## cubic HfInIrPd (F4̄3m)
r²SCAN results
modulus of rigidity (G): 38.3 GPa
Young's modulus: 108 GPa
Poisson coefficient: 0.40
mass per unit volume: 14.2 g cm⁻³
bulk modulus −V(∂P/∂V): 187 GPa
universal anisotropy factor A_U: 7.2

## cubic Br₆Fr₂Ru (Fm3̄m)
r2SCAN+rVV10 results
magnetic moment: 0.22 Bohr magnetons per atom

## tetragonal AcF₈Li₂Np (I4̄)
r2SCAN+U results
energy above the hull (EAH): 66 meV/atom
mass per unit volume: 6.19 g cm⁻³

## tetragonal F₈PbSrZn₂ (I4̄)
r²SCAN results
electron effective mass: 1.10 m0

## Hf2VRh (P4/mmm)
r²SCAN results
Fermi-level density of states g(E_F) in the presence of SOC: 0.82 per eV per atom
cohesive energy with SOC: 6.01 eV atom⁻¹

## orthorhombic Ga₂InPd (Cmcm)
r²SCAN results
reflectivity (450 nm): 74 %
reflectivity (550 nm): 72 %
reflectivity (633 nm): 72 %
reflectivity (650 nm): 72 %

## monoclinic Br₄LiSrTl (P2₁/m)
r2SCAN+rVV10 results
principal EFG component V_zz at the Li site: -0.036 ×10²¹ V/m²
η_Q(Li): 0.38
Li quadrupolar coupling constant C_Q (absolute value): 0.035 MHz
max. NQR freq. (Li): 0.018 MHz
principal EFG component V_zz at the Tl site: -6.72 ×10²¹ V/m²
η_Q(Tl): 0.86

## orthorhombic AlLa₂Si (Pmc2₁)
r²SCAN results
5d-projected local density of states at the Fermi level per eV per lanthanum atom: 0.59
4f-projected local density of states at the Fermi level per eV per lanthanum atom: 0.047
3p-projected local density of states at the Fermi level per eV per aluminum atom: 0.27
3p-projected local density of states at the Fermi level per eV per silicon atom: 0.11

## monoclinic AlMg₈Pd₂ (C2/m)
r²SCAN results
reflectivity (450 nm): 84 %
reflectivity (550 nm): 84 %
reflectivity (633 nm): 84 %
reflectivity (650 nm): 84 %

## trigonal Br₆NaPuY (P3̄1c)
HSE06 results
calculated energy band gap: 1.44 eV

## monoclinic La₃ScTe₆Y₂ (C2/m)
r2SCAN+rVV10 results
d_NN(Sc–Te): 2.96 Å
d_NN(Y–Te): 3.06 Å
d_NN(La–Te): 3.20 Å

## C8H14CdCl2N6O2 (P-1)
r2SCAN+rVV10 results
hole effective mass at 7° from the a axis: 6.9 m0
effective mass of holes at 9° to the ac-plane normal: 34 m0